Calculated properties

C3Nb4 (R-3m, rhombohedral) | DFT (LDA) | density of states within about 0.2 eV of the Fermi level: 0.388 states/eV per atom
KMoIn2F6 (Fm-3m) | DFT-PBE | volume: 19.4 Å³/atom
GaS4V (Cmmm, orthorhombic) | DFT (LDA) | volume: 18.1 Å³/atom
O6PbSnY2 (R-3, rhombohedral) | DFT (LDA) | hole mass (harmonic mean over directions): 4.338 m_e
Sr2GeReO6 (P-3m1) | SevenNet-l3i5 (machine-learned potential) (remark: not the ground state) | volume: 13.7 Å³/atom
YSc3InN5 (R3m) | DFT-PBE | formation energy: -1.37 eV/atom
NiAs-type BaO (P6_3/mmc, hexagonal), uniaxial [1-100] strain of -2.4%, laterally clamped | DFT-PBEsol (remark: doubtful) | hole mass (harmonic mean over directions): 1.082 m_e
ordered AlP0.5As0.5 (R3m, rhombohedral), ε_biax = +2.4% in the (0001) plane | DFT-PBE | energy relative to the unstrained cell: 12.62 meV/atom | mean in-plane stress, positive in tension: 3.710 GPa
ordered In0.5Al0.5N (Cm, monoclinic) | HSE06@PBE | computed band gap: 2.23 eV [observed: In0.5Al0.5N (alloy, wurtzite, P63mc): optical gap 2.56 eV (film, sputtered on sapphire, degenerate n-type 10^20-10^21 cm-3, Burstein-Moss shifted)]
VMoCl6 (P-31m), -1% biaxial strain in the (10-10) plane | DFT (LDA) | magnetic moment: 0.00 μB/atom
HfZrO4 (I41/a), +3% biaxial strain in the (001) plane, other dimensions held | DFT (r2SCAN) (remark: doubtful) | hole mass (harmonic mean over directions): 1.410 m_e
Heusler Co2MnSb | revPBE | magnetic moment: 1.50 μB/atom
HfMg2O6Si (Cc, monoclinic) | DFT-PBEsol | volume: 11.1 Å³/atom
Hg6Sn2Se7Te (Pm) | DFT (r2SCAN) (remark: doubtful: it includes the strain energy of another functional's geometry) | formation energy: -0.21 eV/atom
BaO6PbZr2 (Pm, monoclinic) | revTPSS | hole mass (harmonic mean over directions): 0.663 m_e
FeAsS (P21/c), +1% biaxial strain in the (100) plane | DFT-PBEsol (remark: doubtful) | hole mass (harmonic mean over directions): 1.663 m_e